Calculated properties

VO(SeO3)·H2O in P-1 was studied in r2SCAN+U+rVV10, where its mean atomic volume equals 11 Å^3/atom.
Ca2Ag2Ga3 in C2/m was studied in r2SCAN, where its resistivity–mean free path product along the worst axis equals 18.7 ×10⁻¹⁶ Ω m².
Within r2SCAN, Y2Pt3AgGe4 in P-4m2 is found to have a reflectance (λ = 450 nm) of 43 %, a reflectance (λ = 550 nm) of 42 %, a reflectance (λ = 633 nm) of 53 % and a reflectance (λ = 650 nm) of 54 %.
Within r2SCAN, GdPtAs in P6_3/mmc is found to have a net magnetic moment μ of 2.4 μB/atom.
Ir4PtAl5 in P4/mmm was studied in r2SCAN, where its bulk modulus equals 239 GPa.
LaMg3Sb3 in R-3 was studied in r2SCAN+rVV10, where its Mg quadrupolar coupling magnitude equals 1.37 MHz, its highest nuclear quadrupole resonance frequency of magnesium equals 0.393 MHz, its electric field gradient Vzz at Sb equals -4.11 ×10²¹ V/m², its EFG asymmetry parameter η at the Sb site equals 0.80, its Sb quadrupolar coupling magnitude equals 54.0 MHz and its highest nuclear quadrupole resonance frequency of antimony equals 14.7 MHz.
Within r2SCAN+rVV10, Fr2PS5 in P-1 is found to have a number of 3p electrons per phosphorus atom in filled states of 2.8, a number of 3p electrons per sulfur atom in filled states of 4.6 and a normalized first moment of the occupied S 3p projected density of states about the VBM of -2.36 eV.
ordered Sc3GeSe1.5S0.5 in C2/m was studied in r2SCAN, where its E_form equals -1.6 eV per atom.
Within r2SCAN, Fe3Co4 in R-3m is found to have a number of 3d electrons per iron atom in filled states of 6.7, an occupied Fe 3d band center relative to the Fermi level of -2.94 eV, a number of 3d electrons per cobalt atom in filled states of 7.7 and an occupied Co 3d band center relative to the Fermi level of -3.16 eV.
Within r2SCAN, ZrAuZn in P-6m2 is found to have an avg. Bader charge (Zr) of 1.45 e, an avg. Bader charge (Au) of -1.29 e and an avg. Bader charge (Zn) of -0.16 e.
Within r2SCAN, BaSnS2 in P2_1/c is found to have a non-SOC r2SCAN band gap of 2.05 eV. Measurements on it find a band gap of 2.4 eV (monoclinic).
hexagonal thulium orthoferrite in P6_3cm was studied in r2SCAN+U shifted to the HSE06 gap, where its long-wavelength refractive index equals 2.07, its ion-clamped dielectric constant equals 4.27, its n at 589 nm equals 2.15, its long-wavelength birefringence equals 0.082, its birefringence at 589 nm equals 0.090 and its Vd equals 15.
Within r2SCAN shifted to the HSE06 gap, K2InPu3O12 in C2 is found to have a long-wavelength refractive index of 2.15, an ion-clamped dielectric constant of 4.62, a n at 589 nm of 2.55, a long-wavelength birefringence of 0.206, a birefringence at 589 nm of 0.841 and a threshold energy for direct absorption of 1 per micrometer of 2.18 eV.
Within r2SCAN, Ni2RhPt in P4/mmm is found to have a net magnetic moment μ of 0.8 μB/atom.
Within r2SCAN, HfZr2Ni3PdAs4 in Pm is found to have a number of 5d electrons per hafnium atom in filled states of 3.2, an occupied Hf 5d band center relative to the Fermi level of -3.33 eV, a number of 4d electrons per zirconium atom in filled states of 3.1, an occupied Zr 4d band center relative to the Fermi level of -3.09 eV, a number of 3d electrons per nickel atom in filled states of 8.9 and an occupied Ni 3d band center relative to the Fermi level of -2.25 eV.
Within r2SCAN, Y2Co2Al in C2/c is found to have a bulk modulus of 83 GPa.
C15H13Cl3LuN3O in P-1 was studied in r2SCAN+rVV10, where its number of 3p electrons per chlorine atom in filled states equals 5.6 and its normalized first moment of the occupied Cl 3p projected density of states about the VBM equals -1.04 eV.
Within r2SCAN, SrAuZnSn2 in I-4m2 is found to have a calculated bandgap of 0.0 eV.
Hf4Ni15Al in P4/mmm was studied in r2SCAN, where its electric field gradient Vzz at Al equals -0.16 ×10²¹ V/m², its EFG asymmetry parameter η at the Al site equals 0.00, its Al quadrupolar coupling magnitude equals 0.574 MHz and its highest nuclear quadrupole resonance frequency of aluminum equals 0.172 MHz.
NaSiBO4 in P63 was studied in r2SCAN, where its electron DOS effective mass equals 0.53 m_e, its effective density of states in the conduction band at room temperature equals 9.6e+18 cm^-3, its splitting between the lowest and second-lowest conduction bands equals 2.12 eV, its hole mass equals 2.7 m_e, its density of states effective mass of holes equals 3.2 m_e and its VB effective density of states at room temperature equals 1.4e+20 cm^-3.
Within r2SCAN, Ti2NiGa2 in P4/mbm is found to have a real permittivity ε′ at 633 nm of 1.7 and an imaginary relative permittivity (2nk) at 633 nm of 29.
Within r2SCAN, BaAg2P4 in Fddd is found to have a 5d-projected local density of states at the Fermi level per eV per barium atom of 0.074, a 4d-projected local density of states at the Fermi level per eV per silver atom of 0.015 and a 3p-projected local density of states at the Fermi level per eV per phosphorus atom of 0.080.
LiCaHg in Cmcm was studied in r2SCAN, where its mean atomic volume equals 25 Å^3/atom.
HfCo5 in P6/mmm was studied in r2SCAN, where its interband contribution to ε2 at 3 eV equals 16 and its interband contribution to ε2 at 5 eV equals 8.0.